Calculations on ordered ZnSe0.5Te0.5 in #31 with r2SCAN yield a D_calc of 5.483 g/cc, a mean distance to the closest neighbouring atom of 2.499 Å, an a of 4.176 Å, a unit cell dimension b of 8.348 Å, a c of 5.861 Å and a ⟨d⟩ from the Zn site to its 4 NNs of 2.553 Å. Calculations on rhombohedral BaTiO3 in R3m (+1.5% uniaxial strain along [11-20], other dimensions held) with evGW0@r²SCAN yield a calculated E_gap of 4.44 eV. As measured, unstrained BaTiO3 (tetragonal, P4mm) has a band gap of 3.3 eV. With PBEsol, we obtain for Ba2Mg3Ge in #166 a volume per atom of 28.8 Å³/atom. Calculations on PbBi2O4 in #166 with vdW-DF3-opt2 yield a volume per atom of 19.6 Å³/atom. Calculations on SrCaMgAsP in Cmc21 with PBEsol (remark: doubtful: two programs disagree under PBEsol) yield a hole effective mass (harmonic mean over directions) of 0.328 m_0. With OFR2, we obtain for Hf2TaRu in #123 a heat of formation of -0.33 eV/atom. Calculations on TaVMoRu in #216 with vdW-DF2 yield a heat of formation of -0.26 eV/atom. Calculations on VFe4 in I4/mmm with PET-OMat-S (machine-learned potential) yield a min. optical phonon freq. at Γ (imag. as negative) of 148.8 cm⁻¹. Calculations on Mg2HfPt3 in P4/mmm with MACE-MPA-0 (machine-learned potential) (remark: without LO-TO splitting) yield a highest phonon wavenumber at q = 0 (without LO–TO splitting) of 350 cm⁻¹. With HSEsol, we obtain for tetragonal molybdenum digermanide (uniaxial [001] strain of +1.6%) a calculated E_gap of 0.00 eV. In experiments on unstrained MoGe2 (phase not stated), the band gap is 0 eV (metallic, no gap). With SevenNet-0 (machine-learned potential), we obtain for Tl4H3F in I4/mmm (on the lattice of K4H3F) (remark: without LO-TO splitting) a highest phonon wavenumber at q = 0 (without LO–TO splitting) of 210 cm⁻¹. Calculations on Ru2Ni2GeSi in P4mm (on the lattice of Pt2Ni2GeSi) with LAK yield a calculated E_gap of 0.00 eV. Calculations on Y2CuAgSe4 in #8 with PBEsol (remark: doubtful) yield a static dielectric constant of 16.3. With r2SCAN, we obtain for HfZrCN in #123 a Θ_D (elastic) of 633.3 K. Calculations on ordered Ta0.5Nb0.5As0.5P0.5 in #8 with r²SCANh yield a volume per atom of 16.5 Å³/atom. With r2SCAN, we obtain for Ta3Pd2Zn in P4mm a DOS within ~0.2 eV of E_F of 0.689 states/eV per atom, an unscreened plasma energy averaged over polarisation directions of 4.403 eV, an unscreened plasma energy in the basal plane of 5.044 eV, an unscreened plasma frequency along c of 2.697 eV, an orientation-averaged ρλ product of 11.47 10⁻¹⁶ Ω m² and a basal-plane ρλ of 8.702 10⁻¹⁶ Ω m². Calculations on MgZn7O8 in P3m1 with DD-RSH-CAM yield a calculated E_gap of 4.42 eV. With PET-OMAD-S (machine-learned potential), we obtain for Ga3P2N in P3m1 a volume per atom of 17.0 Å³/atom. With HISS, we obtain for Ag3NbS2TeSe in #8 (+1% equibiaxial strain in (001)) a calculated minimum direct band gap of 2.769 eV. Calculations on ZnGa2S4 in I-42m with HISS+SOC yield a calculated E_gap of 3.71 eV. Calculations on CdZnSSe in P-4m2 with WC (remark: doubtful: it includes the strain energy of another functional's geometry) yield a heat of formation of -0.65 eV/atom. With WC, we obtain for gold(III) phosphate in #82 (using the AuAsO4 cell parameters) a calculated minimum direct band gap of 1.622 eV. Calculations on RbKMgCl4 in I4mm with PET-OMat-S (machine-learned potential) (remark: without LO-TO splitting) yield a highest phonon wavenumber at q = 0 (without LO–TO splitting) of 258 cm⁻¹. Calculations on YSbS4 in #10 with SevenNet-l3i5+D3(BJ) (machine-learned potential) yield a volume per atom of 22.6 Å³/atom.